DFT results

amorphous Ga-Zn mixed oxide with a molar Ga-to-Zn ratio of 1:5, Zn atom (bonded to 4 O at 1.93 to 2.04 Å), defect-free, melt-quenched sample 6 by r2SCAN with semicore states (remark: such values missed their lab check; a learned potential made the glass) → quadrupole coupling C_Q of ⁶⁷Zn 20.9 MHz
amorphous In-Ga-Zn oxide (In:Ga:Zn = 1:1:2), Zn atom (bonded to 4 O; 2.74 Å from the defect) at an O vacancy holding two H (charge 0; as two H on metals; the missing O was bonded to 2 In and 2 Zn; nearest metals Zn at 1.8 Å, In at 2.2 Å, In at 2.4 Å, Zn at 2.6 Å and Ga at 3.3 Å) by LAK on r2SCAN geometries (remark: such values missed their lab check; a learned potential made the glass; the sign means little, as η is near 1) → quadrupole coupling C_Q of ⁶⁷Zn 23.5 MHz
amorphous In-Zn oxide (In:Zn = 2:1), Zn atom (bonded to 4 O; 2.96 Å from the defect) at an O vacancy holding two H (charge +2; as one H on metal and a hydroxyl; the missing O was bonded to 1 In and 2 Zn; nearest metals Zn at 1.7 Å, In at 2.1 Å, Zn at 2.5 Å, In at 3.4 Å and In at 3.5 Å) by HSE06 on r2SCAN geometries (remark: such values missed their lab check; a learned potential made the glass) → quadrupole coupling C_Q of ⁶⁷Zn -28.3 MHz
a-In–Ga–Zn–O with cation ratio In:Ga:Zn = 1:3:6, Zn atom (bonded to 4 O; 3.52 Å from the defect) at an O vacancy holding one H (charge +1; as H on metal; the missing O was bonded to 1 Ga and 3 Zn; nearest metals Zn at 1.7 Å, Zn at 2.1 Å, Ga at 2.7 Å, Zn at 2.7 Å and Ga at 3.5 Å) by LAK on r2SCAN geometries (remark: such values missed their lab check; a learned potential made the glass) → quadrupole coupling C_Q of ⁶⁷Zn 20.5 MHz
amorphous Ga-Zn mixed oxide with a molar Ga-to-Zn ratio of 1:2, Zn atom (bonded to 4 O; 3.61 Å from the defect) at an O vacancy (charge 0; the missing O was bonded to 1 Ga and 3 Zn; nearest metals Ga at 1.4 Å, Zn at 2.0 Å, Zn at 2.4 Å, Zn at 2.5 Å and Ga at 3.4 Å) by r²SCAN (remark: such values missed their lab check; a learned potential made the glass; includes a lasting rearrangement of the glass) → quadrupole coupling C_Q of ⁶⁷Zn 4.9 MHz, field-gradient asymmetry η 0.45
amorphous In-Zn mixed oxide with a molar In-to-Zn ratio of 5:1, Zn atom (bonded to 4 O at 1.92 to 2.05 Å), defect-free, melt-quenched sample 4 by LAK on r2SCAN geometries (remark: such values missed their lab check; a learned potential made the glass) → quadrupole coupling C_Q of ⁶⁷Zn 17.6 MHz
a-In–Ga–Zn–O with cation ratio In:Ga:Zn = 4:2:3, Zn atom (bonded to 4 O; 3.68 Å from the defect) at an O vacancy holding one H (charge -1; as H on metal; the missing O was bonded to 1 In, 1 Ga and 1 Zn; nearest metals Ga at 1.8 Å, Zn at 2.5 Å, In at 2.6 Å, Zn at 3.0 Å and In at 3.5 Å) by r²SCAN (remark: such values missed their lab check; a learned potential made the glass; it may ionize in a larger cell; metals trap two of the electrons, and in HSE06 such forms are almost never as stable as charge +1) → quadrupole coupling C_Q of ⁶⁷Zn 25.8 MHz, field-gradient asymmetry η 0.43
amorphous Ga-Zn mixed oxide with a molar Ga-to-Zn ratio of 5:1, Zn atom (bonded to 5 O; 3.85 Å from the defect) at an O vacancy (charge +2; the missing O was bonded to 3 Ga; nearest metals Ga at 1.9 Å, Ga at 2.8 Å, Ga at 2.9 Å, Ga at 3.1 Å and Ga at 3.6 Å) by r²SCAN (remark: such values missed their lab check; a learned potential made the glass; includes a lasting rearrangement of the glass) → quadrupole coupling C_Q of ⁶⁷Zn 22.0 MHz, field-gradient asymmetry η 0.61
amorphous Ga-Zn mixed oxide with a molar Ga-to-Zn ratio of 1:1, Zn atom (neighbours O at 1.92, 1.95 and 1.97 Å; H at 1.63 Å; nearest metal Ga at 3.09 Å; 1.63 Å from the defect) at an O vacancy holding one H (charge -1; as H on metal; the missing O was bonded to 1 Ga and 3 Zn; nearest metals Zn at 1.7 Å, Zn at 1.9 Å, Ga at 2.2 Å, Zn at 2.6 Å and Ga at 3.2 Å) by r²SCAN (remark: such values missed their lab check; a learned potential made the glass; metals trap two of the electrons) → quadrupole coupling C_Q of ⁶⁷Zn -16.6 MHz, field-gradient asymmetry η 0.30
amorphous In-Zn mixed oxide with a molar In-to-Zn ratio of 1:2, Zn atom (bonded to 4 O at 1.93 to 2.01 Å), defect-free, melt-quenched sample 5 by r2SCAN with semicore states (remark: such values missed their lab check; a learned potential made the glass) → quadrupole coupling C_Q of ⁶⁷Zn -8.5 MHz
amorphous In-Ga-Zn oxide (In:Ga:Zn = 5:1:6), Zn atom (bonded to 4 O at 1.90 to 2.13 Å), defect-free, quenched sample 5 by LAK on r2SCAN geometries (remark: such values missed their lab check; a learned potential made the glass) → quadrupole coupling C_Q of ⁶⁷Zn 25.4 MHz
amorphous In-Zn mixed oxide with a molar In-to-Zn ratio of 1:5, Zn atom (bonded to 5 O; to 4 O without the defect; 3.14 Å from the defect) at an O vacancy (charge +2; the missing O was bonded to 1 In and 2 Zn; nearest metals In at 2.1 Å, Zn at 2.3 Å, Zn at 2.4 Å, Zn at 3.1 Å and Zn at 3.1 Å) by r²SCAN (remark: such values missed their lab check; a learned potential made the glass) → quadrupole coupling C_Q of ⁶⁷Zn 19.4 MHz, field-gradient asymmetry η 0.67
amorphous In-Ga-Zn oxide (In:Ga:Zn = 1:1:4), Zn atom (bonded to 4 O; 3.74 Å from the defect) at an O vacancy holding one H (charge -1; as H on metal; the missing O was bonded to 1 In, 1 Ga and 2 Zn; nearest metals Ga at 1.9 Å, Zn at 2.1 Å, In at 2.4 Å, Zn at 2.6 Å and In at 3.3 Å) by HSE06 on r2SCAN geometries (remark: such values missed their lab check; a learned potential made the glass; it may ionize in a larger cell; metals trap two of the electrons, and in HSE06 such forms are almost never as stable as charge +1) → quadrupole coupling C_Q of ⁶⁷Zn 16.2 MHz
amorphous In-Zn oxide (In:Zn = 1:3), Zn atom (bonded to 3 O; to 4 O without the defect; 2.60 Å from the defect) at an O vacancy (charge +2; the missing O was bonded to 1 In and 3 Zn; nearest metals Zn at 2.2 Å, Zn at 2.2 Å, In at 2.6 Å, Zn at 2.6 Å and Zn at 3.5 Å) by LAK on r2SCAN geometries (remark: such values missed their lab check; a learned potential made the glass) → quadrupole coupling C_Q of ⁶⁷Zn 54.2 MHz
InGaZnO4 (amorphous, quench rate = 3 K/ps), Zn atom (bonded to 5 O; 3.57 Å from the defect) at interstitial H (charge +1; as a hydroxyl; nearest metals Ga at 2.4 Å, Zn at 2.5 Å, In at 2.9 Å, Zn at 3.0 Å and Ga at 3.3 Å) by HSE06 on r2SCAN geometries (remark: such values missed their lab check; a learned potential made the glass; the sign means little, as η is near 1) → quadrupole coupling C_Q of ⁶⁷Zn 19.1 MHz
a-In–Ga–Zn–O with cation ratio In:Ga:Zn = 2:1:1, Zn atom (bonded to 4 O; 3.61 Å from the defect) at an O vacancy (charge +2; the missing O was bonded to 3 In and 1 Ga; nearest metals In at 2.2 Å, In at 2.3 Å, Ga at 2.4 Å, In at 2.5 Å and In at 3.3 Å) by r²SCAN (remark: such values missed their lab check; a learned potential made the glass; the sign means little, as η is near 1) → quadrupole coupling C_Q of ⁶⁷Zn -16.1 MHz, field-gradient asymmetry η 0.96
a-In–Ga–Zn–O with cation ratio In:Ga:Zn = 2:1:3, Zn atom (bonded to 3 O; to 4 O without the defect; 1.98 Å from the defect) at an O vacancy holding one H (charge -1; as H on metal; the missing O was bonded to 1 In and 3 Zn; nearest metals In at 1.6 Å, Zn at 2.0 Å, Zn at 2.0 Å, Zn at 2.2 Å and Zn at 3.1 Å) by HSE06 on r2SCAN geometries (remark: such values missed their lab check; a learned potential made the glass; it may ionize in a larger cell; metals trap two of the electrons, and in HSE06 such forms are almost never as stable as charge +1) → quadrupole coupling C_Q of ⁶⁷Zn -11.8 MHz
a-In–Ga–Zn–O with cation ratio In:Ga:Zn = 2:1:2, Zn atom (bonded to 4 O and 1 H; to 4 O without the defect; 1.97 Å from the defect) at an O vacancy with one H 2.2 Å away (charge -1; as H on metal; the missing O was bonded to 3 In and 1 Ga; the metals nearest to the vacant site are Ga at 1.6 Å, In at 2.2 Å, In at 2.5 Å, In at 2.5 Å and Ga at 3.4 Å) by r²SCAN (remark: such values missed their lab check; a learned potential made the glass; it may ionize in a larger cell; metals trap two of the electrons, and in HSE06 such forms are almost never as stable as charge +1) → quadrupole coupling C_Q of ⁶⁷Zn 25.5 MHz, field-gradient asymmetry η 0.46
amorphous Ga-Zn mixed oxide with a molar Ga-to-Zn ratio of 2:1, Zn atom (bonded to 3 O and 1 H; to 3 O without the defect; 1.69 Å from the defect) at an O vacancy with one H 2.2 Å away (charge -1; as H on metal; the missing O was bonded to 2 Ga and 1 Zn; the metals nearest to the vacant site are Ga at 1.2 Å, Zn at 1.9 Å, Ga at 2.4 Å, Ga at 2.7 Å and Zn at 3.1 Å) by LAK on r2SCAN geometries (remark: such values missed their lab check; a learned potential made the glass; metals trap two of the electrons) → quadrupole coupling C_Q of ⁶⁷Zn -22.6 MHz
a-In–Ga–Zn–O with cation ratio In:Ga:Zn = 3:2:1, Zn atom (bonded to 4 O at 1.94 to 2.04 Å), defect-free, melt-quenched sample 6 by LAK on r2SCAN geometries (remark: such values missed their lab check; a learned potential made the glass) → quadrupole coupling C_Q of ⁶⁷Zn -9.5 MHz
amorphous In-Zn mixed oxide with a molar In-to-Zn ratio of 1:1, Zn atom (neighbours O at 2.01, 2.01 and 2.04 Å; H at 1.68 Å; nearest metal Zn at 2.79 Å; 1.68 Å from the defect) at an O vacancy holding one H (charge +1; as H on metal; the missing O was bonded to 2 In and 2 Zn; nearest metals Zn at 1.9 Å, In at 2.1 Å, Zn at 2.6 Å, In at 3.0 Å and In at 3.6 Å) by LAK on r2SCAN geometries (remark: such values missed their lab check; a learned potential made the glass) → quadrupole coupling C_Q of ⁶⁷Zn -11.9 MHz, field-gradient asymmetry η 0.61